First-principles data

Task: estimate the rev-vdW-DF2 result for AsBiGe2Te5 [P3m1, no. 156].
Answer: hole mass (harmonic mean over directions) 0.056 m_e

Q: What does DFT (PBEsol) give for alpha-silicon nitride [P31c, no. 159] (+1% biaxial (0001) strain at constant perpendicular cell length) (remark: doubtful)?
A: The hole mass (harmonic mean over directions) is 1.351 m_e.

Q: What does r2SCAN meta-GGA give for magnesium lanthanum lutetium oxide (MgLaLuO4) [I4mm, no. 107] (pressurized to 9 GPa) (remark: doubtful)?
A: The hole mass (harmonic mean over directions) is 2.355 m_e.

Task: estimate the DFT (PBEsol) result for strontium tin zirconium oxide (Sr2SnZrO6) [Pmm2, no. 25] (pressurized to 4 GPa) (remark: doubtful).
Answer: hole mass (harmonic mean over directions) 1.293 m_e

Q: What does DFT (PBE) give for Zr2SnPtS8 [C2/m] (+2.4% biaxial strain in the (100) plane) (remark: doubtful)?
A: The hole mass (harmonic mean over directions) is 0.943 m_e.

Q: What does LAK give for ScB2N3 [Fmm2] (on the lattice of AlB2N3) (remark: doubtful)?
A: The hole mass (harmonic mean over directions) is 1.707 m_e.

Q: What does PBE+rVV10L give for tantala [Cmmm, no. 65] ((100) in-plane biaxial strain of -0.5%)?
A: The hole mass (harmonic mean over directions) is 2.124 m_e.

Task: estimate the DFT (PBE) result for HgZnS2 [P3m1].
Answer: hole mass (harmonic mean over directions) 0.209 m_e

Q: What does RPBE give for SeTeZn2 [P3m1, no. 156]?
A: The hole mass (harmonic mean over directions) is 0.207 m_e, the shear modulus (Hill average) is 22.46 GPa, the Young's modulus (Hill average) is 57.34 GPa, the elastic constant C11 is 74.30 GPa and the elastic constant C12 is 30.12 GPa.

Q: What does DFT-LDA give for tantalum niobium oxide (Ta3NbO10) [Pm, no. 6]?
A: The hole mass (harmonic mean over directions) is 1.985 m_e.

Q: What does DFT (PBE) give for ZrHf3O8 [C2/m] (at 6 GPa)?
A: The hole mass (harmonic mean over directions) is 1.931 m_e.

Task: estimate the PBE+D3 result for epsilon-GaTe [P-6m2].
Answer: hole mass (harmonic mean over directions) 0.130 m_e
In the lab, GaTe (monoclinic, C2/m) shows a hole mass of 1.34 m_e.

Task: estimate the AM05 result for Al3As2Sb [I-4m2].
Answer: hole mass (harmonic mean over directions) 0.211 m_e, shear modulus (Hill average) 35.41 GPa, Young's modulus (Hill average) 89.55 GPa, elastic constant C11 118.0 GPa and elastic constant C12 25.87 GPa

Q: What does DFT (PBE) give for strontium zirconium lead oxide (Sr2ZrPbO6) [P4/mmm, no. 123] (remark: doubtful)?
A: The hole mass (harmonic mean over directions) is 0.842 m_e.

Task: estimate the mBJ result for gallium aluminum nitride (GaAl3N4) [P3m1, no. 156] ((0001) in-plane biaxial strain of +1.5%).
Answer: hole mass (harmonic mean over directions) 0.937 m_e

Q: What does DFT (PBEsol) give for MgZn4O5 [R-3m] (remark: doubtful)?
A: The hole mass (harmonic mean over directions) is 1.073 m_e.